DFT results

Task: estimate the r²SCAN result for Pb2Tb2O7 [Fd-3m, No. 227].
Answer: conduction-band density-of-states effective mass 0.32 m_0, N_C (300 K) 4.6e+18 per cm³, energy offset of the second conduction band from the first 2.13 eV, m_h 2.3 m_0, density-of-states mass m_d* for holes 5.6 m_0 and N_V (300 K) 3.4e+20 per cm³

Q: What does r2SCAN+U give for RaLaCoIrO6 [P1, No. 1]?
A: The conduction-band density-of-states effective mass is 4.1 m_0, the N_C (300 K) is 2.1e+20 per cm³, the splitting between the lowest CB and the next like-spin CB is 0.05 eV, the m_h is 6.3 m_0, the density-of-states mass m_d* for holes is 6.0 m_0 and the N_V (300 K) is 3.7e+20 per cm³.

Q: What does r2SCAN+U give for Li2FeGeO4 [Pmn21, No. 31]?
A: The conduction-band density-of-states effective mass is 0.47 m_0, the N_C (300 K) is 8.1e+18 per cm³, the splitting between the lowest CB and the next like-spin CB is 1.07 eV, the density-of-states mass m_d* for holes is 27 m_0, the N_V (300 K) is 3.5e+21 per cm³ and the energy offset ΔE to the next same-spin valence band is 0.00 eV.

Task: estimate the r²SCAN result for Bi3O4F [C2/c, No. 15].
Answer: conduction-band density-of-states effective mass 0.76 m_0, N_C (300 K) 1.7e+19 per cm³, energy offset of the second conduction band from the first 0.26 eV, m_h 2.7 m_0, density-of-states mass m_d* for holes 4.7 m_0 and N_V (300 K) 2.6e+20 per cm³

Q: What does r2SCAN+rVV10 give for C8H14ClN3O4S [P21, No. 4]?
A: The conduction-band density-of-states effective mass is 22 m_0, the N_C (300 K) is 2.6e+21 per cm³, the energy offset of the second conduction band from the first is 0.00 eV, the m_h is 6.8 m_0, the density-of-states mass m_d* for holes is 9.1 m_0 and the N_V (300 K) is 6.9e+20 per cm³.

Q: What does r2SCAN+rVV10 give for BiAlSeCl4 [I-4, No. 82]?
A: The conduction-band density-of-states effective mass is 5.9 m_0, the N_C (300 K) is 3.6e+20 per cm³, the energy offset of the second conduction band from the first is 0.02 eV, the m_h is 17 m_0, the density-of-states mass m_d* for holes is 14 m_0 and the N_V (300 K) is 1.3e+21 per cm³.

Q: What does r2SCAN+U+rVV10 give for Ba2VBr6 [P21/c, No. 14]?
A: The conduction-band density-of-states effective mass is 11 m_0, the N_C (300 K) is 8.7e+20 per cm³, the splitting between the lowest CB and the next like-spin CB is 0.10 eV, the density-of-states mass m_d* for holes is 21 m_0, the N_V (300 K) is 2.5e+21 per cm³ and the energy offset ΔE to the next same-spin valence band is 0.01 eV.

Task: estimate the r2SCAN+rVV10 result for brannerite-type MgV2O6.
Answer: conduction-band density-of-states effective mass 10 m_0, N_C (300 K) 8e+20 per cm³, energy offset of the second conduction band from the first 0.00 eV, m_h 5.5 m_0, density-of-states mass m_d* for holes 8.0 m_0 and N_V (300 K) 5.7e+20 per cm³

Q: What does r2SCAN+rVV10 give for Cs2CaAg2(SCN)6·2H2O [P21/c]?
A: The conduction-band density-of-states effective mass is 1.2 m_0, the N_C (300 K) is 3.4e+19 per cm³, the energy offset of the second conduction band from the first is 0.04 eV, the m_h is 3.7 m_0, the density-of-states mass m_d* for holes is 4.5 m_0 and the N_V (300 K) is 2.4e+20 per cm³.

Task: estimate the r2SCAN+rVV10 result for C12H10N4 [P21/c, No. 14].
Answer: conduction-band density-of-states effective mass 11 m_0, N_C (300 K) 9.8e+20 per cm³, energy offset of the second conduction band from the first 0.00 eV, m_h 17 m_0, density-of-states mass m_d* for holes 13 m_0 and N_V (300 K) 1.2e+21 per cm³

Q: What does r²SCAN give for AcCuSbH [P3m1, No. 156]?
A: The conduction-band density-of-states effective mass is 0.24 m_0, the N_C (300 K) is 3e+18 per cm³, the energy offset of the second conduction band from the first is 2.12 eV, the m_h is 0.21 m_0, the density-of-states mass m_d* for holes is 0.40 m_0 and the N_V (300 K) is 6.4e+18 per cm³.

Q: What does r2SCAN+rVV10 give for LiSrPuCl6 [P-31c]?
A: The conduction-band density-of-states effective mass is 20 m_0, the N_C (300 K) is 2.2e+21 per cm³, the splitting between the lowest CB and the next like-spin CB is 0.00 eV, the spin splitting between the conduction band edges is 1.63 eV, the density-of-states mass m_d* for holes is 26 m_0 and the N_V (300 K) is 3.3e+21 per cm³.

Q: What does r²SCAN give for KPbVO5 [C2/c, No. 15]?
A: The conduction-band density-of-states effective mass is 1.1 m_0, the N_C (300 K) is 3e+19 per cm³, the energy offset of the second conduction band from the first is 2.16 eV, the m_h is 4.2 m_0, the density-of-states mass m_d* for holes is 6.8 m_0 and the N_V (300 K) is 4.4e+20 per cm³.

Task: estimate the r2SCAN+rVV10 result for LiAu(IO3)4 [P-1, No. 2].
Answer: conduction-band density-of-states effective mass 5.4 m_0, N_C (300 K) 3.2e+20 per cm³, energy offset of the second conduction band from the first 1.53 eV, m_h 2.2 m_0, density-of-states mass m_d* for holes 2.3 m_0 and N_V (300 K) 8.7e+19 per cm³

Task: estimate the r2SCAN+rVV10 result for Rb3Ce2YS6 [C2/m].
Answer: conduction-band density-of-states effective mass 1.3 m_0, N_C (300 K) 3.6e+19 per cm³, splitting between the lowest CB and the next like-spin CB 0.08 eV, spin splitting between the conduction band edges 0.11 eV, density-of-states mass m_d* for holes 14 m_0 and N_V (300 K) 1.3e+21 per cm³

Q: What does r2SCAN+U give for BaSr2CrO5 [I4/mcm]?
A: The conduction-band density-of-states effective mass is 3.1 m_0, the N_C (300 K) is 1.4e+20 per cm³, the splitting between the lowest CB and the next like-spin CB is 0.71 eV, the m_h is 27 m_0, the density-of-states mass m_d* for holes is 22 m_0 and the N_V (300 K) is 2.6e+21 per cm³.